We ran r2SCAN on Cs₂KAm₂Si₄O₁₄ (Cmmm) and found that its electrons per atom (filled shells, Am 5f) is 5.8, its band centre from the Fermi level (filled shells, Am 5f) is -1.91 eV, its electrons per atom (filled shells, Si 3p) is 0.9, its band centre from the Fermi level (filled shells, Si 3p) is -5.70 eV, its electrons per atom (filled shells, O 2p) is 5.0 and its band centre from the Fermi level (filled shells, O 2p) is -3.64 eV. When Mg₁₄GaAl (Amm2) is calculated with r2SCAN, the mean Bader charge (Ga) is -2.90 e and the mean Bader charge (Al) is -3.08 e. We ran r2SCAN+U on Na₂CoGa₂O₆ (C2/m) and found that its nearest neighbours (Co–O) is 1.89 Å, its nearest neighbours (Ga–O) is 1.98 Å and its nearest neighbours (Na–O) is 2.35 Å. When La₃Ni₈Rh (R3̄m) is calculated with r2SCAN, the mean Bader basin volume (La) is 19.3 Å³, the mean Bader basin volume (Ni) is 13.5 Å³ and the mean Bader basin volume (Rh) is 18.8 Å³. When CaIr₂In₅ (Immm) is calculated with r2SCAN, the formation energy is -0.34 eV per atom. We ran r2SCAN on SrPd₂In (R3̄m) and found that its nearest neighbours (Pd–In) is 2.72 Å and its nearest neighbours (Sr–Pd) is 3.08 Å. When C₁₃H₉FO₃ (P1̄) is calculated with r2SCAN+rVV10, the field gradient Vzz (F) is 27.3 ×10²¹ V/m² and the field gradient's asymmetry (F) is 0.15. When C₁₄H₁₈N₂O₅ (P1̄) is calculated with r2SCAN+SOC, the valence spin splitting is 0.00 meV, the valence spin splitting coefficient α is 0.00 eV Å, the conduction spin splitting is 0.00 meV and the conduction spin splitting coefficient α is 0.00 eV Å. We ran r2SCAN+U on Mg₃Cr₄(PO₄)₆ (P1̄) and found that its volume is 10.8 Å³ per atom. When Na4GeSe4·14H2O (C2) is calculated with r2SCAN+rVV10, the electron mass within layers is 0.60 m_e, the electron density of states mass is 0.63 m_e, the effective density of conduction states at 300 K is 1.2e+19 per cm³, the distance to the next conduction band is 1.13 eV, the hole mass is 27 m_e and the hole mass within layers is 36 m_e. When Ca₄NiO₆ (R3̄c) is calculated with GW (G0W0@r2SCAN), the computed least direct gap is 3.21 eV, the quasiparticle weight at valence top is 0.70 and the quasiparticle weight at conduction bottom is 0.70. When Sr₃BiO₆ (P2₁/c) is calculated with r2SCAN, the mean Bader basin volume (Sr) is 17.1 Å³, the mean Bader basin volume (Bi) is 12.4 Å³ and the mean Bader basin volume (O) is 16.2 Å³. We ran r2SCAN+rVV10 shifted to the HSE06 gap on C₂₄H₂₆N₄O₄ (P1̄) and found that its computed onset above band gap is 0.03 eV, its onset of direct absorption at 10 per μm is 3.34 eV, its direct absorption at 589 nm is 0.00 per μm and its efficiency of an ideal solar cell 0.5 μm thick by direct absorption is 1.2 %. When PbMgCdBr₆ (P3̄1c) is calculated with r2SCAN+rVV10, the field gradient's asymmetry (Br) is 0.54, the quadrupole coupling size (Br) is 142 MHz and the highest NQR line (Br) is 74.2 MHz. When TlInGeF₆ (P3m1) is calculated with r2SCAN, the field gradient Vzz (Ge) is 0.92 ×10²¹ V/m², the field gradient's asymmetry (Ge) is 0.00, the quadrupole coupling size (Ge) is 4.38 MHz and the highest NQR line (Ge) is 0.730 MHz. We ran r2SCAN on CeRh₂Si (Cmcm) and found that its states at the Fermi level is 0.98 per eV per atom. We ran r2SCAN on TiNbVMo (F4̄3m) and found that its interband ε2 (3 eV) is 20 and its interband ε2 (5 eV) is 13. We ran r2SCAN on Nb₂Pd₉Au (P4/mmm) and found that its states at the Fermi level per eV per atom of its element (Nb 4d) is 0.51, its states at the Fermi level per eV per atom of its element (Pd 4d) is 0.13 and its states at the Fermi level per eV per atom of its element (Au 5d) is 0.22. When La₃P₂ (R3̄m) is calculated with r2SCAN+rVV10, the resistivity times mean free path along worst axis is 276 ×10⁻¹⁶ Ω m². When La₂Pd₂₁Si₆ (Fm3̄m) is calculated with r2SCAN, the interband ε2 (0.5 eV) is 46, the interband ε2 (0.75 eV) is 40, the interband ε2 (1 eV) is 26, the interband ε2 (1.25 eV) is 32, the interband ε2 (1.5 eV) is 31 and the interband ε2 (2 eV) is 23. When Li₂ScGaCl₆ (R3) is calculated with r2SCAN, the volume is 22.9 Å³ per atom. When Sc₄Bi₃Se (Cmmm) is calculated with r2SCAN+rVV10, the absorption of a small sphere in water (400 to 700 nm) is 13 μm²/μm³ and the absorption of a small sphere in water (700 to 1350 nm) is 5.7 μm²/μm³. We ran r2SCAN on Na3YbF7 (Cm) and found that its plasma frequency is 0.25 eV, its rms Fermi velocity is 0.57 ×10⁵ m/s, its resistivity times mean free path is 458 ×10⁻¹⁶ Ω m², its lowest plasma frequency is 0.17 eV, its highest plasma frequency is 0.33 eV and its resistivity times mean free path along best axis is 291 ×10⁻¹⁶ Ω m². We ran r2SCAN+rVV10 on Tl₂Pb(SeO₄)₂ (R3̄m) and found that its mean Bader basin volume (Tl) is 25.4 Å³, its mean Bader basin volume (Pb) is 21.1 Å³, its mean Bader basin volume (Se) is 8.2 Å³ and its mean Bader basin volume (O) is 14.9 Å³.